DSH gives Sn2OFBr in No. 67 (remark: doubtful: the cell's symmetry or starting geometry may have kept it from a lower structure) a calculated E_g of 2.9 eV.
rVV10 predicts that PbZnS2 in No. 31 (at a pressure of 1 GPa) has an average volume per atom of 25 Å^3/atom.
HISS gives Cu2CdVS2Se2 in No. 42 an average volume per atom of 21 Å^3/atom.
rev-vdW-DF2 predicts that SrCu2Te2 in No. 139 ([100] axis strained uniaxially by +2.4%) has a total energy per atom referenced to zero strain of 3.749 meV/atom and a σ_uniaxial (tensile > 0) of 1.981 GPa.
HSE06 gives K2MgGeTe4 in No. 121 (at the lattice parameters of K2MgSnTe4) a mean NN distance of 2.903 Å and a ⟨d⟩ from the Ge site to its 4 NNs of 2.609 Å.
HSE06+D3(BJ) gives ZrSn2S3Se3 in No. 156 ((0001)-plane biaxial strain: -1%) a calculated smallest direct gap of 1.395 eV, a total energy per atom referenced to zero strain of 2.345 meV/atom and a mean in-plane stress σ_∥ (positive = tensile) of -1.653 GPa.
r2SCAN50 predicts that LiF2 in P-1 has a calculated smallest direct gap of 8.482 eV.
GFN1-xTB (tight binding) predicts that Pb3HgTe4 in No. 123 has a modulus of rigidity (Hill average) of 43.83 GPa, a Hill-averaged Young's modulus of 112.7 GPa, an elastic stiffness c11 of 149.7 GPa, an elastic stiffness c12 of 119.0 GPa, an elastic stiffness c13 of -1.56 GPa and an elastic stiffness c33 of 258.4 GPa.
B1WC predicts that gallium(I) chloride (GaCl) in No. 63 ([001] axis strained uniaxially by +0.8%) has a calculated smallest direct gap of 1.121 eV.
PET-OMAD-S (machine-learned potential) gives Ti3MoN4 in No. 187 a formation energy per atom of -1.5 eV atom⁻¹.
LDA predicts that Hf2ZrN2 in No. 160 has a near-Fermi-level density of states (DOS, window half-width ≈ 0.2 eV) of 0.710 states/eV per atom.
r2SCAN+SOC gives Zn3Ge3P3SbAs2 in No. 8 (remark: doubtful: it includes the strain energy of another functional's geometry) a formation energy per atom of -0.2 eV atom⁻¹.